Within MACE-MPA-0 (machine-learned potential), HfZr3Sn2N2 (P3m1) is found to have a lowest Γ-point phonon frequency excluding acoustic modes (imaginary reported as negative) of 58.26 1/cm.
MgZnSi2Sb3P (P1) was studied in TASK, where its computed direct band gap equals 1.500 eV.